Calculated properties

Calculations on MgCdHgO3 (Cm, monoclinic) with SevenNet-0+D3(BJ) (machine-learned potential) yield an energy of formation of -1.3 eV/atom.

Calculations on a sheet of 1T'-MoTe2 (number of layers: 1) with PBE+D3(BJ) yield an energy of formation of -0.1 eV/atom.

Calculations on W2Ag (P-3m1, trigonal) with DFT-LDA (remark: doubtful: it includes the strain energy of another functional's geometry) yield an energy of formation of 0.6 eV/atom.

Calculations on CoIr3 (Pm-3m, cubic) with PET-OMat-S (machine-learned potential) yield an energy of formation of 0.0 eV/atom.

Calculations on YSc4GaN6 (P2/m, monoclinic) with DFT (PBE) (remark: doubtful: it includes the strain energy of another functional's geometry) yield an energy of formation of -1.5 eV/atom.

Calculations on Pt4S3Se4Te (Pm, monoclinic) with PBE+D3(BJ) yield an energy of formation of -0.4 eV/atom.

Calculations on Mg3SSe2 (P-3m1) with DFT-LDA (remark: doubtful: it includes the strain energy of another functional's geometry) yield an energy of formation of -1.3 eV/atom.

Calculations on Zn2PBr (P3m1, trigonal) with DFT-LDA (remark: doubtful: it includes the strain energy of another functional's geometry) yield an energy of formation of -0.4 eV/atom.

Calculations on GeSiO4 (C2, monoclinic) with SevenNet-0 (machine-learned potential) yield an energy of formation of -2.2 eV/atom.

Calculations on a sheet of Mo2S3Se (P21/m) (1 layer) with PET-MAD-S 1.6+D3(BJ) (machine-learned potential) yield an energy of formation of -0.9 eV/atom.

With DFT (PBE), we obtain for Ba6PbSnO2 (P4/mmm, tetragonal) (remark: doubtful: it includes the strain energy of another functional's geometry) an energy of formation of -1.4 eV/atom.

Calculations on MgZn5S2Se3Te (Pm, monoclinic) with LAK (remark: doubtful: it includes the strain energy of another functional's geometry) yield an energy of formation of -1.0 eV/atom.

With DFT (PBE), we obtain for Fe3Ni2 (R-3m, rhombohedral) (remark: doubtful: it includes the strain energy of another functional's geometry) an energy of formation of 0.1 eV/atom.

With PET-OMat-S (machine-learned potential), we obtain for Cd6Te5Se (P31m) an energy of formation of -0.5 eV/atom.

With PBE+D3(BJ), we obtain for Na2S (Fm-3m) (remark: doubtful: it includes the strain energy of another functional's geometry) an energy of formation of -1.2 eV/atom. In experiments on it, the formation enthalpy is -364.8 kJ/mol, or -1.26 eV/atom (298 K).

Calculations on Ag4BrCl3 (Pm-3m, cubic) with DFT (PBE) yield an energy of formation of -0.4 eV/atom.

Calculations on In4N3Cl3 (Cm) with r2SCAN+rVV10 (remark: doubtful: it includes the strain energy of another functional's geometry) yield an energy of formation of -0.3 eV/atom.

With PBE+D3(BJ), we obtain for TaMoS4 (Pm, monoclinic) an energy of formation of -1.1 eV/atom.

With DFT-LDA, we obtain for TiSn3Si4S16 (I-4m2) an energy of formation of -0.6 eV/atom.

With DFT-LDA, we obtain for GaSc2BN4 (Aem2, orthorhombic) (remark: doubtful: it includes the strain energy of another functional's geometry) an energy of formation of -1.4 eV/atom.

Calculations on SrLaSi4 (P2/c, monoclinic) with rSCAN (remark: doubtful: it includes the strain energy of another functional's geometry) yield an energy of formation of -0.5 eV/atom.

With DFT (PBE), we obtain for MoSi2C3 (P3m1) an energy of formation of 0.1 eV/atom.

With DFT (PBEsol), we obtain for TaNb3P4 (Pmm2, orthorhombic) an energy of formation of -1.1 eV/atom.

Calculations on L12 FeNi3 (Pm-3m) with DFT (PBEsol) yield an energy of formation of -0.1 eV/atom.